First-principles data

LN-type ZnTiO3, zirconium incorporated on the zinc sublattice (Zr_Zn), 1 in 8 by DFT-PBEsol (remark: doubtful: two programs disagree under PBEsol) → net spin magnetization integrated over the cell 1.999 Bohr magnetons, largest atomic spin magnetic moment 0.263 Bohr magnetons
AuGaSe2 (space group No. 84), phosphorus incorporated on the selenium sublattice (P_Se), 1 in 16 by DFT-HSE06 → computed widest gap in the density of states around EF 1.581 eV, computed energy of the lowest unoccupied state relative to the highest occupied state 1.581 eV, net spin magnetization integrated over the cell 1 Bohr magnetons, largest atomic spin magnetic moment 0.384 Bohr magnetons
BaY3Ru, (001) film, about 13 Å thick (on the ordered crystal's own axes), with La for the outermost Ba by vdW-DF-cx (remark: doubtful: the run may have ended in a false, metastable or unconverged electronic or spin state) → largest atomic spin magnetic moment 0.003 Bohr magnetons
C14 Be2W (space group P63/mmc), neutral Be vacancy (site 2 of 2), 36-atom cell by rSCAN → electronic density of states near the Fermi level (within about 0.4 eV) 0.252 states/eV per atom
NbRu2RhAl2 (space group No. 99), nickel incorporated on the ruthenium sublattice (Ni_Ru) (8-fold site), 1 in 8 by DFT (LDA) (remark: doubtful: it includes the strain energy of another functional's geometry) → ΔE_sub -0.1 eV
Mg6Rh2Pd (10-10) (space group No. 164), 7.8 Å film by r²SCAN+rVV10 → computed band-gap energy 0.0 eV
BaZrN2, slab model of the (100) surface, about 10 Å thick, with Sr for the outermost Ba by sX-LDA → ionization potential (IP) 3.4 eV
Rh2Ni3 (0001) (space group No. 166), 10.3 Å film by DFT-PBEsol → electronic density of states near the Fermi level (within about 0.2 eV) 1.699 states/eV per atom, DOS spin polarization near EF -39.27 %, largest atomic spin magnetic moment 0.871 Bohr magnetons
HfTi3Zn8 (space group No. 156), neutral antisite zinc on the titanium sublattice (Zn_Ti) (next to 4 Ti and 12 Zn), 36-atom cell by DFT-PBEsol → average outward displacement of the defect's nearest neighbors 0.016 Å, maximum host-atom displacement 0.041 Å
Cd4ZnSe2Te3 (010) (space group No. 44), 4.4 Å film by DFT-HSE06 → computed band-gap energy 2.5 eV
Mg2Pb4S3Se3 (space group No. 1), chlorine incorporated on the sulfur sublattice (Cl_S) (site 2 of 3), 1 in 6 by DFT-r2SCAN → cell parameter a 4.064 Å, cell length b 6.981 Å, unit-cell edge length c 11.37 Å, mean dopant–neighbour distance over the 6 closest atoms 3.112 Å, change in average atomic volume 0.720 %
SrCaNI (space group No. 160), neutral calcium interstitial (Ca_i), 28-atom cell by DFT-PBEsol (remark: doubtful: the moment doesn't fit the electron count, so bands are partly filled on this k-mesh) → net spin magnetization integrated over the cell 1.496 Bohr magnetons, largest atomic spin magnetic moment 0.127 Bohr magnetons